At the PET-MAD-S 1.6+D3(BJ) (machine-learned potential) level, HfSSe (space group P-3m1, no. 164) (P-3m1 chemical order, 12% hetero-pairs) shows a formation energy of -1.7 eV per atom. According to AM05, AgCu2Br3 (space group Cmcm, no. 63) (remark: doubtful: it relaxed to a cell whose proportions differ from the given one's by over 8%) has a formation energy of -0.2 eV per atom. At the r²SCAN level, TaVSe5 (space group Pm, no. 6) (remark: doubtful: it includes the strain energy of another functional's geometry) shows a formation energy of -0.4 eV per atom. At the PW91 level, SiRu (space group R-3m, no. 166) shows a formation energy of -0.4 eV per atom. Experiment gives SiRu (phase not stated) a formation enthalpy of -84.5 kJ/mol (298 K). At the PBE level, HgCdZnTe3 (space group P3m1) shows a formation energy of -0.3 eV per atom. At the r2SCAN+rVV10 level, Hf2Nb3N5 (space group P-6m2, no. 187) (remark: doubtful: it includes the strain energy of another functional's geometry) shows a formation energy of -1.4 eV per atom. According to PET-OMAD-S (machine-learned potential), ordered PbS0.5Se0.25Te0.25 (space group Cmmm, no. 65) has a formation energy of -0.5 eV per atom. At the PET-OMAD-S+D3(BJ) (machine-learned potential) level, Y2Sc4InN7 (space group I4mm, no. 107) shows a formation energy of -1.8 eV per atom. At the PBEsol level, HfNbS4 (space group P-4m2) shows a formation energy of -1.0 eV per atom. At the PBEsol level, Zr2Ga6C (space group Fm-3m, no. 225) shows a formation energy of 0.1 eV per atom. At the PBE+U level, RbFeTi3O8 (space group Cm) shows a formation energy of -3.0 eV per atom. According to PBEsol, Cs3PdF5 (space group P4/mbm, no. 127) (remark: doubtful: it includes the strain energy of another functional's geometry) has a formation energy of -2.3 eV per atom. At the PBE level, a two-dimensional crystal of ordered Sn0.5Ge0.5S2 (remark: doubtful: it includes the strain energy of another functional's geometry) shows a formation energy of -0.3 eV per atom. According to PET-MAD-S 1.6 (machine-learned potential), AgAl (space group Cmmm) has a formation energy of 0.0 eV per atom. At the r²SCAN level, Ga2NAs (space group Pmn21, no. 31) shows a formation energy of -0.3 eV per atom. At the r2SCAN+rVV10 level, Be3CoO4 (space group Amm2) (remark: not the ground state; doubtful: it includes the strain energy of another functional's geometry) shows a formation energy of -2.4 eV per atom.